Simulation summary

* hydroxylated monoclinic HfO2(-111), with 2.3 terminal OH and 2.3 bridging OH per nm², C atom (in C9H17N2Zr; bonded to H, 2 C and Zr; one of 5 alike) of the adsorbed product of the step O-H* + ZrCp(NMe2)3 → O-Zr(C5H5)(NMe2)2* + HNMe2, coverage 0.76 per nm²: HSE06 ΔSCF on r2SCAN+rVV10 geometries (remark: its lab check passed, but had no case like this; the product may have lower forms) EB(C 1s) (adsorbate-free surface E_vac = 0, calibrated to one experimental line) 289.74 eV